At the LDA level, Mn3Co (P6_3/mmc) shows an electronic density of states near the Fermi level (within about 0.2 eV) of 1.130 states/eV per atom.

According to r²SCAN, the (001) surface of PtN2 (Pa-3) (12.0 Å film) has a workfunction of 4.9 eV.

At the r²SCAN level, a neutral Ir-on-Al antisite in Hf3IrAu2Al3 (P31m) (27-atom cell, from the pure elements) shows an energy of formation of 1.0 eV.

According to r²SCAN, the (100) surface of Zr5MnSb2 (I4/mcm) (11.0 Å film) has a magnetic moment per atom of 0.2 μB per atom.

At the MACE-MPA-0 (machine-learned potential) level, a neutral Ir-site vacancy (V_Ir) in RuIrCu2Al8 (P422) (48-atom supercell, referenced to the pure elements) (remark: doubtful) shows an energy of formation of 2.4 eV.

According to HSE, an In-on-Ti substitution (In_Ti) in NiAs-type TiS (1/18 substitution) has an electronic density of states near the Fermi level (within about 0.4 eV) of 0.339 states/eV per atom.

At the GGA-PBEsol level, a neutral Pt-site vacancy (V_Pt) (site 3 of 4) in HfPt9Sn2 (P4/mmm) (supercell of 24 atoms) (remark: doubtful: the average over energy may be far from the value at the Fermi level itself, and can even change the other way) shows an electronic density of states near the Fermi level (within about 0.4 eV) of 0.350 states/eV per atom.

According to GGA-PBEsol, RhPt2Bi4 (C2/m) has a θD from elastic constants of 186.0 K.

At the r²SCAN level, a Ga-on-Si substitution (Ga_Si) (site 1 of 2) in NbTi2Si2C5 (P3m1) (1/8 substitution) shows a substitution energy E_sub of 0.7 eV.

At the r²SCAN level, the (001) surface of V11Ir (Immm) (18.7 Å film) shows a workfunction of 4.9 eV.

According to GGA-PBEsol, a Ga-on-Si substitution (Ga_Si) in Ba3Fe3Si2NbO14 (P321) (1/4 substitution) (remark: not the ground state) has a net spin magnetic moment per cell of 29 Bohr magnetons and a maximum local spin moment of 3.667 Bohr magnetons.

According to r²SCAN, La2WO6 (P21/c) has a ΔEf of -3.2 eV atom⁻¹. Measurements on La2WO6 (phase not stated) find a formation enthalpy of -2807 kJ/mol.

At the GGA-PBEsol level, the (110) CaY8 surface (I4/mmm) (22.6 Å thick film) shows a workfunction of 2.8 eV.

According to r²SCAN, a Cd-on-Zn substitution (Cd_Zn) (site 1 of 3) in Hg2Zn5Te7 (I-4m2) (1/10 substitution) has a calculated largest energy gap near the Fermi level of 0.738 eV and a calculated energy gap between occupied and unoccupied states of 0.738 eV.

According to r²SCAN+rVV10, a neutral Sc-site vacancy (V_Sc) in ScZnCrO4 (Imma) (28-atom supercell, referenced to the pure elements) has an energy of formation of 10.5 eV.

At the HISS+SOC level, the (100) surface of LiBaGaP2 (C2/m) (10.8 Å film) shows a calculated VBM–CBM gap of 1.5 eV.